DFT results

We ran DFT-HSE06 on a Si vacancy near the interface of SiO2 on Si0.75Ge0.25(001) strained to Si (2.0 Å into the Si0.75Ge0.25 from interface 2, at a site bonded to 4 Si) (remark: one site in one model; one charge is only metastable; the defect moves or rebonds away from this site; includes a wider rearrangement of the stack; not converged with the cell's size; this method missed its lab check) and found that its -1/-2 trap level above the Si0.75Ge0.25 valence band edge is 1.15 eV, its E_CBM(Si0.75Ge0.25) − ε(-1/-2) is -0.23 eV, its thermodynamic charge-state transition energy (-1/-2) measured from the valence band top of amorphous SiO2 is 5.54 eV and its thermodynamic transition level (-1/-2), energy below the conduction band minimum of amorphous SiO2 is 1.93 eV.